{"formula": "N6 Nb1 Ta5", "sg": "Cm", "case": "uniaxial strain ∥ [100]: +3%", "xc": "r2SCAN", "E_strained − E_unstrained [meV atom⁻¹]": 13.96, "uniaxial stress σ (positive in tension) [GPa]": 13.01}